Computed values

[Ga(CH$_3$O$_3$S)(H$_2$O)$_5$]²⁺ dissolved in water, octahedral, singlet, ligand bound by 1 sulfuryl O; ligand, in any protonation state: methanesulfonate by B3LYP-D4/C-PCM with no outer waters -> highest harmonic wavenumber 3788 cm-1
gaseous TiI4⁺, doublet, cation of: titanium tetraiodide by ωB97X-D3(BJ) -> Hirshfeld charge on the Ti atom 0.25 e, least positive Hirshfeld charge on one I atom 0.13 e, most positive Hirshfeld charge on one I atom 0.25 e, Hirshfeld spin population on the Ti atom -0.03, lowest Hirshfeld spin population on one I atom 0.02, highest Hirshfeld spin population on one I atom 0.50
antiparallel bilayer of MgCl2 on H-MoTe2 in AbA CbA stacking, stacking notation starts at the bottom, capitals mark anions, common in-plane lattice imposed on the layers by rev-vdW-DF2 (remark: not checked against measurements) -> valence band maximum relative to the vacuum above -4.941 eV, conduction band minimum relative to the vacuum above -3.881 eV
H/Ru(0001) (1 ML, fcc hollow), surface Ru atom (bonded to 2 H and 9 Ru; level with the adsorbate-free surface's top heavy atom; one of 3 alike) beside reacted CF3 (turned into CHF3 (with H from the slab, with no bond to the surface)), θ = 0.99 nm⁻² by RPBE ΔSCF on r²SCAN+rVV10 geometries (remark: its lab check passed, but had no case like this; other products may be lower) -> core-level Ru 3d5/2 binding energy (from the Fermi level, calibrated to one measured line) 279.75 eV, core-level Ru 3d5/2 binding-energy shift (relative to the substrate's own line) -0.24 eV
α-cobalt, substitutional Zr impurity by DFT-PBEsol (remark: the same calculation in RPBE missed its lab check) -> lowest principal value of the elastic dipole (positive if it expands the crystal) 12.9 eV, middle principal value of the elastic dipole (positive if it expands the crystal) 12.9 eV, highest principal value of the elastic dipole (positive if it expands the crystal) 14.5 eV
L21 AlHfNi$_2$, after r2SCAN structural relaxation by DFT-r2SCAN -> product ρλ of resistivity and mean free path (constant mean free path) 9.47 ×10⁻¹⁶ Ω m²
isolated neutral Cd–Sn atom pair, Sn → Cd (at rest), vs. E$_{lab}$, classical scattering on the repulsive part of V(r), lowest state found by scalar-relativistic r²SCAN (remark: not checked against measurements) -> nuclear stopping cross section (at 206 eV) 558 eV Å², nuclear stopping cross section (at 617 eV) 1100 eV Å², nuclear stopping cross section (at 2056 eV) 2040 eV Å², nuclear stopping cross section (at 6168 eV) 3350 eV Å²
diamond cubic silicon (space group Fd$\bar{3}$m), substitutional C impurity neighboring interstitial C, charge 0, spin 1, about D2d symmetry, nucleus: Si with 1 C at 1.90 Å and 3 Si at 2.35 to 2.43 Å, 1.9 Å from the atom with the most spin, mean of 4 alike by PBEsol on HSE06 geometries (remark: the isotropic part lacks core polarization) -> isotropic ²⁹Si hyperfine coupling a -45.6 MHz, axial ²⁹Si hyperfine coupling b (A∥ = a + 2b) -2.44 MHz
amorphous In-Ga-Zn oxide (In:Ga:Zn = 2:2:1), O atom (bonded to 3 Ga at 1.84 to 2.07 Å), defect-free, quenched sample 7 by LAK on r²SCAN geometries (remark: such values missed their lab check; a learned potential made the glass) -> quadrupole coupling C_Q of ¹⁷O 3.02 MHz
bismuth-doped Si$_3$Ge (P-4m2) containing 2.5×10²⁰ cm⁻³ of substitutional Bi_Ge (2.08% of that sublattice), ordered alloy, neutral dopants in a periodic supercell, undoped r2SCAN lattice parameters, without SOC by TASK on r²SCAN geometries (remark: not checked against measurements) -> band velocity relative to the undoped band's (corrected for the array's band folding, at the Fermi surface) 1.02, spectral weight kept by the unfolded band (at the Fermi surface) 84 %, share of the band on Bi (at the Fermi surface) 6.3 %, share of the band on the replaced atom before doping (at the Fermi surface) 0.9 %
the gas-phase dissociation AlCl(NH2)⁻ → AlCl + NH2⁻ by ωB97M-V//ωB97X-D3(BJ) (remark: not checked against measurements) -> dissociation energy at 0 K 3.42 eV
gaseous Sn(OtBu)2, name: bis(tert-butoxo)tin by ωB97M-V//ωB97X-D3(BJ) -> Sn 5p share of the extra electron's orbital in the relaxed anion 88 %, O 2p share of the extra electron's orbital in the relaxed anion 7 %, root-mean-square radius of the extra electron's orbital in the relaxed anion 2.2 Å
[WF$_6$(H$_2$O)]⁰(aq), capped trigonal prismatic, singlet by B3LYP-D4/C-PCM with no outer waters -> shortest bond length from W to F 1.871 Å, longest bond length from W to F 1.890 Å, bond length from W to water 2.204 Å
antiparallel bilayer of GaSe in AbbA BaaB stacking, site order: bottom to top, uppercase = anion by HSE06 on r²SCAN+rVV10 geometries (remark: not checked against measurements) -> calculated band gap 2.48 eV
gas-phase dissociative electron attachment e⁻ + Ge(O)Me → GeMe⁻ + O by r²SCAN-D4//ωB97X-D3(BJ) (remark: not checked against measurements) -> thermochemical threshold energy at 0 K 3.91 eV
disilicon dinitride oxide (Si$_2$N$_2$O) (space group Cmc2$_1$), substitutional Al on the Si site neighboring interstitial H, charge +1, spin 1/2, about C1 symmetry, nucleus: H with 1 N at 1.03 Å, part of the defect, 3.11 Å from the atom with the most spin by PBEsol on HSE06 geometries -> isotropic ¹H hyperfine coupling a -0.19 MHz, axial ¹H hyperfine coupling b (A∥ = a + 2b) 0.98 MHz, net spin on the atom (in its Voronoi cell) 0.000 electrons
β-Si$_3$N$_4$(0001) (6.0 NH$_2$/nm², 6.0 NH/nm²), C atom (in C13H17HfO; bonded to 3 H and O) of the adsorbed product of the step N-H* + Hf(MeCp)2Me(OMe) → N-Hf(MeCp)2(OMe)* + CH4, θ = 0.67 nm⁻² by PBEsol ΔSCF on r²SCAN+rVV10 geometries (remark: not checked against measurements; the product may have lower forms) -> core-level C 1s binding-energy shift (relative to C bonded to 3 H and O in gaseous Hf(MeCp)2Me(OMe)) -0.94 eV
cubic boron phosphide, substitutional Y on the B site by DFT-r2SCAN -> unpaired electrons (charge +2) 0.0, unpaired electrons (charge +1) 1, unpaired electrons (charge 0) 0.0, local moment on the Y atom (charge +1, in its PAW sphere) 0.05 μB
hydroxylated monoclinic HfO$_2$($\bar{1}$11) with 2.3 terminal and 2.3 bridging OH/nm², reaction O-H* + SiH3(NSi2H6) → O-SiH3* + disilazane (first ligand exchange), 1.31 nm² slab cell by rev-vdW-DF2//r²SCAN+rVV10 (remark: r2SCAN+rVV10 missed its lab check on barriers; other bonds change too) -> transition-state energy (relative to the separated reactants) -0.44 eV, reverse barrier (from the adsorbed products) 0.33 eV, overall barrier (largest rise from any state to a later one, desorption included) 0.35 eV
isolated neutral Ba–Tl atom pair, Tl → Ba (at rest), vs. E$_{lab}$, classical scattering on the repulsive part of V(r), lowest state found by scalar-relativistic r²SCAN (remark: not checked against measurements) -> nuclear stopping cross section (at 249 eV) 755 eV Å², nuclear stopping cross section (at 746 eV) 1450 eV Å², nuclear stopping cross section (at 2488 eV) 2820 eV Å², nuclear stopping cross section (at 7465 eV) 4720 eV Å²
SiO$_2$ on strained Si$_{0.75}$Ge$_{0.25}$(001), lattice-matched in-plane to Si, Si dangling bond (backed by two Si and one Ge, a centre of the Pb family) near the interface, 0.9 Å into the Si0.75Ge0.25 from interface 1, total charge 0, reaction: Si-H + H2O → Si-OH + H2 by RPBE (remark: one path at one site in one model; an end point may not be fully relaxed; not checked against measurements) -> reverse barrier 1.72 eV
RhTe2 (space group Pa-3), r2SCAN structure by DFT-PBEsol -> mean Fermi velocity 4.60 ×10⁵ m/s
rutile-phase TiO$_2$ containing 2 Bi in place of Ti and 1 vacant O site per 16 formula units, most stable configuration found, cell and ions fully relaxed, Cm symmetry, ideal rutile axes (a ≤ b) by PBEsol on r²SCAN+rVV10 geometries (remark: this method missed its lab check; the rutile cell can't hold a distortion that may lower it) -> optical permittivity along a 7.23, optical permittivity along b 7.23, optical permittivity along c 8.41
aqueous oxidation of the Si-Si bond of Si(OSiH3)3-SiH3 (a cluster model of silicon under its native oxide) by HO2⁻, stepwise oxidation mechanism, 3 additional explicit waters, etchant concentration 1 mol/L by ωB97M-V/C-PCM//B3LYP-D4 (remark: this method missed its lab check) -> Gibbs energy of the reactant complex relative to the separated reactants (25 °C) 34.4 kJ/mol, Gibbs energy of the intermediate relative to the separated reactants (adduct, 25 °C) -11.3 kJ/mol, Gibbs energy of the second transition state relative to the separated reactants (Si-O forms, Si-Si breaks, O-O breaks and H transfer, 25 °C) 21.9 kJ/mol, Gibbs energy of the product complex relative to the separated reactants (25 °C) -555.5 kJ/mol